Computed values

Formula  Symmetry  Method  Remark  Result
ScBi<sub>2</sub>AlO<sub>6</sub>  R3  LAK  doubtful  hole mass (harmonic mean over directions) 2.042 m_e
wurtzite BeSe  P6<sub>3</sub>mc  PBE+D2  -  elastic constant C33 191.2 GPa; elastic constant C44 47.41 GPa